DFT results

DFT-HSE06 predicts that an ordered CdS0.8Se0.2(11-20) slab (space group R-3m) (7.7 Å film) (remark: doubtful: it includes the strain energy of another functional's geometry) has an E_surf of 0.55 J/m2.
DFT-HSE06 predicts that a Pd2NiTe2(0 1 0) slab (space group Ibam) (5.6 Å film) (remark: doubtful: it includes the strain energy of another functional's geometry) has an E_surf of 0.25 J/m2.
PET-OMat-S (machine-learned potential) predicts that a CsAuSe2S(0 0 1) slab (space group C2/c) (3.5 Å film) has an E_surf of 0.07 J/m2.
DFT-PBEsol predicts that a GaAlNP(1 1 0) slab (space group Pmc2_1) (15.2 Å film) has an E_surf of 0.76 J/m2.
N12 gives a Hf2Nb3TiC6(1 1 0) slab (space group C2/m) (9.0 Å film) (remark: doubtful: it includes the strain energy of another functional's geometry) an E_surf of 2.59 J/m2.
WC predicts that a MgHgBeS3(11-20) slab (space group P3m1) (7.7 Å film) (remark: doubtful: it includes the strain energy of another functional's geometry) has an E_surf of 0.38 J/m2.
DFT (LDA) predicts that a TaIr(1 1 0) slab (space group P4/mmm) (10.1 Å film) has an E_surf of 3.73 J/m2.
DFT-PBEsol gives a Mg2ZnSi(0 1 0) slab (space group Amm2) (5.8 Å film) an E_surf of 0.99 J/m2.
WC predicts that a LaPd4Sn2(1 0 0) slab (space group P4_2/mnm) (12.0 Å film) (remark: doubtful: it includes the strain energy of another functional's geometry) has an E_surf of 1.44 J/m2.
DFT (LDA) predicts that the (110) surface of CoNiGe (space group Pmc21) (10.0 Å film) (remark: doubtful: it includes the strain energy of another functional's geometry) has an E_surf of 2.64 J/m2.
DFT-PBEsol predicts that a V4Ru4Ni5(1 0 0) slab (space group I4/m) (13.8 Å film) has an E_surf of 3.12 J/m2.
DFT-PBEsol predicts that an Ag8Ge(1 0 0) slab (space group I4/mmm) (17.2 Å film) has an E_surf of 1.14 J/m2.
HISS+SOC gives the (100) surface of CaBiO2I (space group I4mm) (6.0 Å film) (remark: doubtful: it includes the strain energy of another functional's geometry) an E_surf of 0.79 J/m2.
DFT-PBEsol gives a V3Rh2(1 1 0) slab (space group I4/mmm) (8.3 Å film) an E_surf of 2.70 J/m2.
DFT-PBEsol predicts that an YAuSi(11-20) slab (space group P-6m2) (8.5 Å film) has an E_surf of 1.64 J/m2.
r²SCAN+rVV10 gives the (11-20) surface of Ta2Nb2CN (space group P3m1) (7.8 Å film) an E_surf of 3.49 J/m2.